First-principles data

According to r2SCAN ΔSCF on r2SCAN+rVV10 geometries, a surface Mo atom (bonded to H and 10 Mo, and to Si of the adsorbate; 0.1 Å above the adsorbate-free surface's top heavy atom; one of 3 alike) beside the adsorbed product of the step SiH3* → SiH2* + H* (earlier: SiH4 dissociates at its bond to H) on bare Mo(110) (coverage 0.89 per nm²) (remark: its lab check passed, but had no case like this; the product may have lower forms) has a Mo 3d5/2 core-level binding energy (CLBE, Fermi-level reference, aligned to one measured peak) of 227.71 eV, a Mo 3d5/2 binding energy shift relative to the substrate peak of -0.18 eV, a Mo 3d5/2 initial-state shift vs. the substrate line of -0.12 eV and a relaxation contribution to the Mo 3d5/2 chemical shift with respect to the substrate peak of -0.06 eV.